Computed values

We ran r²SCAN on Cs2NaNbF6 in Fm-3m and found that its me* is 16.00 m_e. We ran r²SCAN on HoP5 in P21/m and found that its me* is 0.49 m_e. We ran r²SCAN on YbReSi2O7 in C2 and found that its me* is 14.00 m_e. We ran r2SCAN+rVV10 on C13H9N3O6S2 in P-1 and found that its me* is 6.40 m_e. When Li3BiMg2O6 in C2/m is calculated with r²SCAN, the me* is 0.67 m_e. When Li2CaPaSe4 in I-4m2 is calculated with r²SCAN, the me* is 0.95 m_e. When RaSr3Ti4O12 in P4/mmm is calculated with r²SCAN, the me* is 0.72 m_e. We ran r²SCAN on KSr3IrO6 in R-3c and found that its me* is 6.40 m_e. We ran r²SCAN on SmBiO4 in C2/c and found that its me* is 0.39 m_e. When Gd2RuO6 in C2/c is calculated with r²SCAN, the me* is 14.00 m_e. When LiInCl2 in Ima2 is calculated with r2SCAN+rVV10, the me* is 1.10 m_e. When NaTlMoBr6 in P-31c is calculated with r2SCAN+U+rVV10, the me* is 27.00 m_e. When RuSeS in P213 is calculated with r²SCAN, the me* is 0.37 m_e. We ran r2SCAN+rVV10 on C6H2K2N2O4 in Pnma and found that its me* is 2.10 m_e. When MgHgSe2 in I-42d is calculated with r2SCAN+rVV10, the me* is 0.15 m_e. We ran r²SCAN on GdTa7O19 in P-6c2 and found that its me* is 2.80 m_e. We ran r2SCAN+U+rVV10 on C8H14CoO12 in P-1 and found that its me* is 3.80 m_e. We ran r2SCAN+rVV10 on K6Ti2OS6 in P21/c and found that its me* is 5.80 m_e. We ran r²SCAN on LaGaTiO5 in C2/c and found that its me* is 1.70 m_e. We ran r²SCAN on RbNaSiF6 in P312 and found that its me* is 0.62 m_e. When Ba2YAlSe5 in P-1 is calculated with r2SCAN+rVV10, the me* is 0.55 m_e. We ran r2SCAN+rVV10 on Hg2PuCl8 in P-1 and found that its me* is 20.00 m_e. We ran r2SCAN+rVV10 on 2H-MoTe2 and found that its me* is 0.56 m_e. When InSnO2F in P4mm is calculated with r2SCAN+rVV10, the me* is 0.42 m_e. We ran r²SCAN on LiSc2SbO6 in R3 and found that its me* is 0.83 m_e. We ran r2SCAN+U on CuCo2Fe3(PO4)6 in R3 and found that its me* is 11.00 m_e. When C13H17ClN2O3S in P-1 is calculated with r2SCAN+rVV10, the me* is 16.00 m_e. When Cs3Au2Br in Immm is calculated with r²SCAN, the me* is 0.58 m_e. We ran r2SCAN+U on VAsO2Br in P21/m and found that its me* is 1.60 m_e. We ran r²SCAN on skutterudite Co2Sn3Se3 and found that its me* is 1.10 m_e. When Rb4U3PuS12 in Im-3m is calculated with r2SCAN+rVV10, the me* is 8.60 m_e. When o-LuMnO3 is calculated with r2SCAN+U, the me* is 1.50 m_e.